DFT results

LC-ωPBE-D3(BJ)/SMD//B3LYP-D4 gives the aqueous cleavage of the Si-N bond of Si(NH2)2(OH)-NHSiH3 (a cluster model of silicon nitride) by HO2⁻ (keeping its O-O bond) (3 further explicit waters, etchant at 1 mol/L, associative path) (remark: this method missed its lab check; in ωB97M-V/SMD it lies below a neighboring minimum, so is no barrier from that side) a Gibbs free energy of the second transition state (H transfer) relative to the separated reactants at 25 °C of 26.4 kJ mol⁻¹.

ωB97M-V//PBE0-D3(BJ) gives the gas-phase reaction Hf(SiH3)Cl3 → Hf(SiH3)Cl2 + Cl (remark: not checked against measurements) a bond dissociation enthalpy (BDE) at 298 K of 523.9 kJ mol⁻¹, a ΔG_rxn at 298 K and 1 bar of 478 kJ mol⁻¹, a ΔG_rxn at 500 K and 1 bar of 446 kJ mol⁻¹ and a ΔG_rxn at 700 K and 1 bar of 415 kJ mol⁻¹.

r2SCAN+rVV10 predicts that polar orthorhombic (Pca21) Hf0.5Zr0.5O2 with Ca on 3.12% of the cation sites and compensating vacancies on 1.56% of the O sites (stress-free, one quasi-random Zr16Hf15CaO63 cell) has an effective coordination number around Ca of 6.0, a mean bond length around Ca of 2.298 angstrom, an effective coordination number around Hf of 6.7, a mean bond length around Hf of 2.129 angstrom, an effective coordination number around Zr of 6.6 and a mean bond length around Zr of 2.143 angstrom.

RPBE//rev-vdW-DF2 gives the reaction NbH3Cp2(g) + 4 SiH2Cl2(g) → NbSi2(s) + 2 SiCl2(g) + 5 C2H2(g) + 7/2 H2(g) + 4 HCl(g) (remark: this method missed its lab check, putting depositions too far uphill) a ΔE_rxn (electronic) of 14.39 eV, a reaction free energy ΔG(T = 200 °C, p_i = 1 bar for each gas) of 7.03 eV, a reaction free energy ΔG(T = 300 °C, p_i = 1 bar for each gas) of 5.64 eV and a reaction free energy ΔG(T = 400 °C, p_i = 1 bar for each gas) of 4.25 eV.

ωB97M-V//ωB97X-D3(BJ) predicts that the gas-phase unimolecular decomposition of the BHCl cation to BCl + H⁺ (remark: not checked against measurements) has a dissociation energy at 0 K of 8.62 eV.

scalar-relativistic PBE0 gives a pair of neutral V and Tl atoms in vacuum (lowest electronic state found, relative to the separate atoms) (remark: not checked against measurements) an E_int at R = 0.7 Å of 761.8 eV, an E_int at R = 0.8 Å of 452.2 eV and an E_int at R = 0.9 Å of 280.8 eV.

ωB97M-V//ωB97X-D3(BJ) predicts that the gas-phase dissociative ionization e⁻ + AlCl(NH2)2 → Al(NH2)2⁺ + Cl + 2 e⁻ (remark: not checked against measurements) has an E_th (thermochemical, 0 K) of 11.83 eV.

RPBE-D3//r2SCAN+rVV10 gives MoF6 on hydroxylated bixbyite Y2O3(111) with 3.1 bridging OH per nm² (coverage 0.52 per nm², intact) (remark: not checked against measurements; a bond of the surface opens) an E_slab+ads − E_slab − E_ads,free of -3.16 eV.

RPBE//rev-vdW-DF2 gives the reaction CH3CH* → CH2CH* + H* on Pt(111) an activation energy from the adsorbed reactant of 0.74 eV.

optB88-vdW//r2SCAN+rVV10 gives the reaction EtOH → OEt* + H* (by O-H scission; EtOH = ethanol) on bare Ru(0001) (1.01 nm² cell) (remark: not checked against measurements) an energy of the adsorbed products relative to the separated reactants of -1.49 eV.

rev-vdW-DF2//r2SCAN+rVV10 gives the reaction Zr(NMe2)4 → Zr(NMe2)3* + NMe2* (with further changes of bonds; Zr(NMe2)4 = tetrakis(dimethylamido)zirconium) on Cu2O(100) surface bearing 5.6 bridging OH groups per nm², representing the native oxide of copper (1.43 nm² cell) (remark: not checked against measurements; other bonds change too) a ΔE_rxn (separated reactants → adsorbed products, surface annealed) of -1.58 eV.

HSE06 (partly with r2SCAN force constants) + T-matrix and Boltzmann transport gives a vacancy on O's site in GaInZnO4 [R3m, #160] (ordered model, (1 Ga + 3 Zn)-coordinated O site, charge +2, no free-carrier scattering, 1e20 defects/cm³) (remark: the same calculation in r2SCAN missed its lab check on dopants that give free carriers; the defect's scattering is probably a little low; the real, disordered material conducts heat much less well; a lower structure may have been missed; this charge state may not be the stable one) an average inverse phonon lifetime due to defects at 0.5 THz of 0.083 ns⁻¹, an average inverse phonon lifetime due to defects at 1 THz of 1.3 ns⁻¹, an average inverse phonon lifetime due to defects at 1.5 THz of 7.1 ns⁻¹, an average inverse phonon lifetime due to defects at 2 THz of 42 ns⁻¹, an average inverse phonon lifetime due to defects at 3 THz of 89 ns⁻¹ and an average inverse phonon lifetime due to defects at 4 THz of 73 ns⁻¹.

LAK on r2SCAN geometries predicts that an In atom (bonded to 5 O; 2.58 Å from the defect) at interstitial H (charge -1; as H on metal; nearest metals In at 1.9 Å, In at 1.9 Å, In at 2.6 Å, In at 2.6 Å and In at 3.8 Å) in In2O3 with an amorphous structure (remark: such values missed their lab check, which had only other elements; a learned potential made the glass; usually not the lowest form at this charge) has a QCC C_Q for In-115 of 192 MHz.

PBE0-D3(BJ)/SMD//B3LYP-D4 gives aqueous Si–N bond cleavage in Si(OH)3-NHSiH3 (Si3N4 cluster model) by H2O with the assistance of HF (3 further explicit waters, etchant at 1 mol/L, associative path) (remark: this method missed its lab check) a G(reactant complex) − G(separated reactants) at 25 °C of 19.3 kJ mol⁻¹, an activation free energy from the separated reactants to the first transition state (Si–O bond formation) at 25 °C of 51.9 kJ mol⁻¹, a Gibbs energy of the addition intermediate at 25 °C measured from the isolated reactants of 31.9 kJ mol⁻¹ and a product-complex free energy at 25 °C, referenced to the free reactants of -29.2 kJ mol⁻¹.

optB88-vdW//r2SCAN+rVV10 predicts that the reaction O-H* + Hf(NMe2)4 → O-Hf(NMe2)3* + HNMe2 (Hf(NMe2)4 = tetrakis(dimethylamido)hafnium) at a full inhibitor layer of 1,3-diisopropylimidazol-2-ylidene (bound by IiPr + H* → C9H17N2*; 0.7 per nm²) on OH-terminated amorphous SiO2 (4.1 OH nm⁻²) (1.45 nm² cell) (remark: not checked against measurements; from a constrained structure, not a true saddle; one patch of a glass that a learned potential made; the slab has a lower form) has an apparent activation energy relative to the separated reactants of -1.35 eV and an activation energy from the adsorbed state of 0.26 eV.

transition-state theory on rev-vdW-DF2//r2SCAN+rVV10 predicts that the reaction Mo(CO)6 → Mo(CO)5* + CO* on W (110), bare (1.13 nm² cell, gas at 10 Pa) (remark: this method missed its lab check on sticking probabilities; from a constrained structure, not a true saddle; the adsorbed molecule has a nearly broken bond; with estimated vibrations) has a log10 of net reaction events per site per second at 150 °C, disregarding competing reactions of 4.2, a log10 of net reaction events per site per second at 250 °C, disregarding competing reactions of 4.1, a log10 of net reaction events per site per second at 350 °C, disregarding competing reactions of 4.1 and a log10 of net reaction events per site per second at 450 °C, disregarding competing reactions of 4.0.

rev-vdW-DF2 predicts that *SiI3 → *SiI2 + *I on t-MoSi2(112) (tetragonal phase, Si-terminated) (remark: this method missed its lab check) has an activation energy from the adsorbed reactant of 0.25 eV.

r²SCAN gives F trapped at a vacancy in Cu [Fm-3m, #225] (vacancies in equilibrium, under 1 bar of F2, if no compound forms) (remark: not checked against measurements; it has a very soft mode at the vacancy, so its vibrations are rough; beyond the dilute limit, so only a formal value) a log₁₀ solubility of F (F/host atomic ratio) at 100 °C of 7.9, a log₁₀ solubility of F (F/host atomic ratio) at 400 °C of 3.6 and a log₁₀ solubility of F (F/host atomic ratio) at 800 °C of 1.6.

r2SCAN+rVV10 gives the reaction Al-O + NH3 → Al-NH2 + H-O of one molecule with one Al-O bond in amorphous HfAl2O5 (at one 1.8 Å bond picked for a low transition state, with the attacked Al bonded to 4 O, and the leaving O to 3 Al at angles of 120° and 131° to the bond) (remark: this method missed its lab check on reaction energies; a learned potential made the glass; other bonds change too; the search is unsure in glasses with a metal; includes a lasting rearrangement of the glass) a free energy change of the reaction at 25 °C with every gaseous species at 1 bar of 0.49 eV, a free energy change of the reaction at 400 °C with every gaseous species at 1 bar of 1.15 eV and a free energy change of the reaction at 900 °C with every gaseous species at 1 bar of 1.99 eV.

r²SCAN predicts that wurtzite AlN with Sc on 25% of the cation sites ((0001) film at -1% biaxial strain, one quasi-random Al36Sc12N48 cell, single domain) (remark: not checked against measurements) has an out-of-plane d33,f of a substrate-clamped film of 6.79 pm/V.

r2SCAN+rVV10 predicts that a single Al adatom on TiN(111) with 1 ML of O occupying the sites of the next N layer (remark: an idealized termination) has a shortest distance to an O atom at the most stable adsorption site of 1.86 angstrom, an adsorption height at the most stable site, measured from the clean surface's topmost atom of 1.17 angstrom, a q_Bader at the most stable adsorption site of 1.81 e and a size of the adatom's Hirshfeld spin moment at its lowest-energy binding site of 0.73 μ_B.

ωB97M-V/SMD//B3LYP-D4 with 12 explicit outer waters gives the aqueous half-reaction [MoOF3(OH)2]²⁻ + H⁺ + e⁻ ⇌ [MoF3(OH)3]²⁻ (remark: the method's mean absolute error on like measurements is 0.19 V; a species may have a lower form) a standard potential E° vs. SHE of -0.16 V.

rev-vdW-DF2 predicts that the reaction RuH2(PF3)3* → RuH(PF3)3* + H* on Al-terminated RuAl(100) has a ruthenium-hydrogen distance in the activated complex (bond being broken) of 2.21 angstrom, a transition-state imaginary-mode wavenumber with immobile slab atoms, sign dropped of 330 cm-1, a net Bader charge of the adsorbate at the transition state of -1.72 e and a ZPVE correction to the forward barrier height of -0.04 eV.

ωB97M-V/SMD//B3LYP-D4 gives aqueous-phase scission by HCl of the In–O linkage in the [In(OH)3–OSi(OH)3]⁻ cluster representing a silicate of indium (3 further explicit waters, etchant at 1 mol/L, its parts already together, a path on which the metal first binds the new group) (remark: this method missed its lab check; the change with temperature is unreliable; the metal has fewer neighbors than in many solids, so may react far more easily than its film; the metal may hold too few waters; ωB97M-V's barriers on metals are below measured ones; forms with a further bridge, which can be much lower, were left out) a ΔG‡ at 80 °C (maximum rise in G from the reactants or any prior minimum) of 37.0 kJ mol⁻¹ and a log10 of the reaction rate per bond in 1/s from the Eyring equation at 80 °C with the preassociated etchant complex at 1 M of 7.4.